* clean monoclinic HfO2(-111) slab, surface Hf atom (bonded to 6 O and H; 1.4 Å below the adsorbate-free surface's top heavy atom; one of 3 alike) beside intact adsorbed Si2H6, 0.76 nm⁻² coverage: HSE06 ΔSCF on r²SCAN+rVV10 geometries (remark: its lab check passed, but had no case like this; its calibration, in a metal, may not carry over; at best metastable, as a reacted form is lower; less sure for a transition metal in a compound) core-level Hf 4f7/2 binding energy (from the vacuum level of the adsorbate-free surface, calibrated to one measured line) 21.56 eV